LaPd$_7$As$_2$ (100) surface in I4/mmm, film 4.1 angstroms in thickness by r²SCAN (remark: doubtful) => DOS within ~0.2 eV of E$_F$ 0.626 states/eV per atom
Y$_2$ScInN$_4$ in C2/m, neutral point defect V$_\text{Y}$ (site 2 of 2), 32-atom supercell, elemental reference states by HSE06 (remark: doubtful: it includes the strain energy of another functional's geometry) => E$_f$ 9.7 eV
VMoNbS$_6$ in Cm by r2SCAN-L => DOS within ~0.2 eV of E$_F$ 0.399 states/eV per atom
rock salt CdO by r2SCAN+D4 => median energy of optical transitions 5.817 eV
chalcopyrite CdGeAs$_2$, point defect Au$_\text{Ge}$, 1/8 substitution by PBEsol => ΔE$_{sub}$ 1.4 eV
BaCaAu$_2$As$_2$ (11-20) surface in P-3m1, film 6.7 angstroms in thickness by HSEsol+SOC => calculated E$_{gap}$ 0.2 eV
YNb$_2$Pd$_9$ in P4/mmm, neutral point defect Nb$_\text{Pd}$ (site 3 of 4), 24 atoms per supercell by HSE06 => DOS within ~0.4 eV of E$_F$ 0.308 states/eV per atom
Mg$_2$YAu (100) surface in Cmcm, film 10.9 angstroms in thickness by r²SCAN => average nearest-neighbor distance ⟨d$_{NN}$⟩ 2.791 Å, extent of the slab's atomic coordinates along the surface normal 8.726 Å, minimum atomic pair distance r$_{min}$ 2.724 Å
HfZrO in P3m1, (11-20) surface, 4.8 Å film by PBEsol => surface energy 2.0 J/m²
MgCu$_2$SiSe$_4$ in I-42m by r²SCAN => electron effective mass m* 0.16 mₑ
V$_6$CrOs$_4$Ru in Imm2 by PET-OMat-S (machine-learned potential) => atomic volume 14 Å3/atom
RbTlI$_2$ in R-3m, point defect In$_\text{Tl}$, 1/7 substitution by mBEEF => calculated largest spacing between adjacent energy levels near the Fermi level 3.350 eV, calculated HOMO-LUMO energy gap ΔE$_{HL}$ 3.350 eV
La$_4$CoBi$_2$ in Cmmm by r²SCAN => DOS within ~0.4 eV of E$_F$ 0.637 states/eV per atom, isotropic shear modulus μ (Hill approximation) 16.77 GPa, Young's modulus (Voigt–Reuss–Hill average) 44.80 GPa, ν (Hill average) 0.336, polycrystalline longitudinal sound velocity 2.925 km s⁻¹, shear sound speed (polycrystalline) 1.455 km s⁻¹
Zr5MoRh4 in P4/mmm, (110) surface, 9.3 Å film by vdW-DF2 (remark: doubtful: it includes the strain energy of another functional's geometry) => surface energy 1.5 J/m²
LaYSbO$_2$ (100) surface in I4mm, film 5.9 angstroms in thickness by HSE12 (remark: doubtful: it includes the strain energy of another functional's geometry) => surface energy 0.9 J/m²
Cd$_3$SnSe$_4$ in P4/mmm, neutral point defect Sn$_\text{Cd}$ (site 2 of 2), 32 atoms per supercell by LDA => DOS within ~0.4 eV of E$_F$ 0.178 states/eV per atom
Ag$_4$Cu in I4/mmm, point defect Au$_\text{Ag}$ (next to 8 Ag and 4 Cu), 1/20 substitution by MS1 => DOS within ~0.4 eV of E$_F$ 0.255 states/eV per atom
Zr$_4$CN in I4$_1$md by optB88-vdW => DOS within ~0.4 eV of E$_F$ 0.626 states/eV per atom
Ga$_6$Te$_4$SeS, two-dimensional crystal by HISS => calculated largest spacing between adjacent energy levels near the Fermi level 2.629 eV, calculated HOMO-LUMO energy gap ΔE$_{HL}$ 2.629 eV
PtZn3 in C2/m by r²SCAN => a 5.427 Å, b-axis length 5.427 Å, c-axis length 8.058 Å
ZrRu$_{35}$ in P-6m2 by rev-vdW-DF2 => DOS within ~0.4 eV of E$_F$ 0.841 states/eV per atom
Pt$_4$Ag (10-11) surface in R-3m, film 4.8 angstroms in thickness by BEEF-vdW (remark: doubtful: it includes the strain energy of another functional's geometry) => surface energy 1.6 J/m²
PtCu5Ni in P1 by EAM (force field) => shear sound speed (polycrystalline) 2.322 km s⁻¹, elastic Debye temperature θ$_D$ 342.4 K
Mg$_2$ZnIn$_8$ in P4/mmm, neutral point defect O$_\text{i}$, 33 atoms per supercell by PBEsol => largest host-atom relaxation distance 0.665 Å
WMo$_2$VTe$_8$ in P3m1, neutral point defect v$_\text{Mo}$ (site 1 of 2), 36 atoms per supercell by BEEF-vdW (remark: doubtful) => total spin moment per cell 3.082 Bohr magnetons
PtNi$_3$Si$_4$ (010) surface in P2$_1$/m, film 6.8 angstroms in thickness by r2SCAN+rVV10 => DOS within ~0.2 eV of E$_F$ 0.408 states/eV per atom
CuZnCdInS4 in I-4 by PBEsol => electron effective mass m* 0.09 mₑ
Ge2As2Te5 in P-3m1, Sb substituting for Ge, 25% Sb by PBEsol => calculated HOMO-LUMO energy gap ΔE$_{HL}$ 0.000 eV
K$_2$CuIrH$_6$ (11-20) surface in P-3m1, film 11.3 angstroms in thickness by LDA => valence band maximum below the vacuum level 3.6 eV
YSc2CuAl3Ge2 in Amm2, (010) surface, 17.7 Å film by OFR2 (remark: doubtful: it includes the strain energy of another functional's geometry) => surface energy 1.2 J/m²
CoPt$_2$ (10-10) surface in P-62m, film 6.3 angstroms in thickness by MEAM (force field) => surface energy 1.8 J/m²
stannite-type MgCu$_2$SnS$_4$ by BEEF-vdW => calculated HOMO-LUMO energy gap ΔE$_{HL}$ 0.277 eV